Calculated properties

Task: estimate the r²SCAN+rVV10 with HSE06 band edges result for a vacancy on the scandium sublattice in Sc2TeS2 (Immm, #71) (remark: further charges may be stable).
Answer: zero-phonon energy for electron capture at a centre of charge -2 1.08 eV

Q: What does r2SCAN give for RbMg4Mn6O15 (Im-3m, #229)?
A: The saturation magnetisation μ_0M_s is 0.87 T and the spin polarization P at the Fermi energy is 100 %.

Task: estimate the r2SCAN result for a (10-1)-oriented Bi5Nb2O12 surface (C2/m, #12) (terminated by O over O and Bi, from the bulk band edges).
Answer: ionisation energy 3.47 eV

Task: estimate the r2SCAN result for an excess electron self-trapped as a small polaron in LiMg4Os2H13 (P6_3/mmc, #194) (remark: no self-trapped carrier was found).
Answer: trapping energy 0.00 eV

Task: estimate the r2SCAN result for a (110)-oriented scheelite-type HfSiO4 surface (I4_1/a, #88) (terminated by 2 O over HfSi, from the bulk band edges).
Answer: ionisation energy 7.88 eV

Q: What does r2SCAN give for a (101)-oriented HoIr2Si2 surface (I4/mmm, #139) (terminated by Ho over Ir and, on the other side, terminated by Ir over Si)?
A: The mean surface energy γ is 2.28 J/m^2 and the average isotropic surface stress (positive = tensile) is 0.9 N/m.

Q: What does r2SCAN give for a substitutionally disordered alloy of Ca0.9Sr0.1MoO4 (I4_1/a, #88)?
A: The mean first-shell distance R for Ca–O pairs is 2.46 Å and the mean first-shell distance R for Sr–O pairs is 2.54 Å.

Q: What does r2SCAN give for a lanthanum–hydrogen defect pair (La_{Ca}–H_{i}) in CaF2 (Fm-3m, #225) (remark: the host may rearrange around La_Ca–H_i(-1); the host may rearrange around La_Ca–H_i(-2))?
A: The charge-state transition level (-/2-) referenced to the VBM is 8.25 eV.